Calculated properties

When YSc2AlN4 in P2/m is calculated with DFT (LDA), the volume is 11.2 Å³ per atom.